Computed values

InAl5Mn2Ba2 (I4/mmm) by PBEsol → energy of formation -0.18 eV per atom
ScAgGa (P-6m2) by PET-OMAD-S (machine-learned potential) → elastic constant C44 38.46 GPa, Poisson's ratio (Hill average) 0.280
ZnRa2TeO6 (Fm-3m), neutral interstitial Li, 30-atom cell, from the pure elements by MS1 (remark: doubtful: it includes the strain energy of another functional's geometry) → defect formation energy 0.26 eV
In3YLa2Te6 (C2/m) by PET-OMat-S (machine-learned potential) → volume 36.6 Å³ per atom
Hf3Ti2C5 (C2/m), Ag substituting for Ti, 1 in 6 by PET-OMAD-S (machine-learned potential) → substitution energy 6.49 eV
Pt6Ge3Si (Amm2), (010) surface, 7.0 Å film by PBEsol → density of states within about 0.2 eV of the Fermi level 0.485 states/eV per atom
Bi2PbPo4 (R-3m) by r2SCAN+rVV10 → volume 36.6 Å³ per atom
thortveitite-type In2Ge2O7 (C2/m), Y substituting for In, 1 in 6 by r2SCAN+rVV10 → substitution energy -5.64 eV
PdIrGe2 (Pmn2_1), neutral interstitial B, 32-atom cell, from the pure elements by r2SCAN → defect formation energy 1.96 eV
PtSn3S4Se4 (P3m1), neutral Pt monovacancy, 48-atom cell, from the pure elements by HSE06 (remark: doubtful: it includes the strain energy of another functional's geometry) → defect formation energy 6.06 eV
Zr5Ge4 (P6_3/mcm), Sc atom occupying a Zr lattice site (8-fold site), 1 in 20 by r2SCAN+SOC → density of states within about 0.4 eV of the Fermi level 0.532 states/eV per atom
InPt4P (P4/mmm), neutral Pt monovacancy, 24-atom cell, from the pure elements by LDA (remark: doubtful: it includes the strain energy of another functional's geometry) → defect formation energy 1.40 eV
InY3Mg2 (P-3m1), (10-10) slab, 9.1 Å film by r2SCAN → surface energy 1.19 J/m²
Ag2MgGeTe4 (I-42m), (100) slab, 9.5 Å film by WC → electron affinity 4.63 eV
Ag2B2MnO6 (R-3) by PBEsol → largest spin moment on one atom 2.706 μB
RhFeBaP2 (I-4m2), (100) slab, 5.8 Å film by r2SCAN → density of states within about 0.2 eV of the Fermi level 0.335 states/eV per atom, spin polarisation near the Fermi level -13.84 %, largest spin moment on one atom 2.333 μB
Nb2HfSi2 (P4/mbm), (100) slab, 3.4 Å film by r2SCAN → work function 4.11 eV
Ni2Co2W3NbGe4 (Pm) by SevenNet-0 (machine-learned potential) → shear modulus (Hill average) 32.92 GPa, Young's modulus (Hill average) 93.87 GPa, highest zone-centre vibration of the computed cell 263.6 cm⁻¹, Poisson's ratio (Hill average) 0.426, longitudinal speed of sound in a polycrystal 4.670 km/s, transverse speed of sound in a polycrystal 1.680 km/s
Pt3Mo (P4/mmm), Mn atom occupying a Mo lattice site, 1 in 9 by MACE-MPA-0 (machine-learned potential) → substitution energy 0.23 eV
ZrNiGe (P63mc), (11-20) surface, 8.1 Å film by HSE06 → computed band gap 0.00 eV
Ga2CuAsSe2 (Cmc2_1), (010) slab, 3.4 Å film by vdW-DF (remark: doubtful: it includes the strain energy of another functional's geometry) → surface energy 0.27 J/m²
SnFe8Ta3 (R3m) by PBEsol → net moment 0.98 μB per atom
Zr3Cr2N5 (C2/m) by HSE06 → computed band gap 0.00 eV
GaAuZr (P-6m2), (11-20) slab, 4.3 Å film by PBEsol → surface energy 1.67 J/m²
Zn5Zr4Sc (P4/mmm), neutral Zn-on-Zr antisite (site 2 of 2), 40-atom cell by r2SCAN+SOC → density of states within about 0.4 eV of the Fermi level 0.649 states/eV per atom
Pd8SeS (P-4) by r2SCAN → density of states within about 0.4 eV of the Fermi level 0.567 states/eV per atom, energy of mixing from Pd4Se and Pd4S in the P-421c structure 0.652 meV/atom
SnTaZrSe6 (Cm), freestanding sheet, 2 layers by r2SCAN → density of states within about 0.2 eV of the Fermi level 0.243 states/eV per atom
YPo (Fm-3m), (001) slab, 6.2 Å film by HISS → work function 3.34 eV
Al5Ag4 (I4/mmm), (100) slab, 4.3 Å film by EAM (force field) → surface energy 1.17 J/m²
magnesium telluride (MgTe) (P4_2/mnm), (100) slab, 11.6 Å film by PET-OMat-S+D3(BJ) (machine-learned potential) → surface energy 0.29 J/m²
ZnNi6Ta (P-6m2), neutral Ni monovacancy (site 1 of 2), 24-atom cell by HSE12 (remark: doubtful: the average over energy may be far from the value at the Fermi level itself, and can even change the other way) → density of states within about 0.4 eV of the Fermi level 0.264 states/eV per atom
Sc5PS4 (Immm) by MACE-MPA-0 (machine-learned potential) → energy of formation -1.83 eV per atom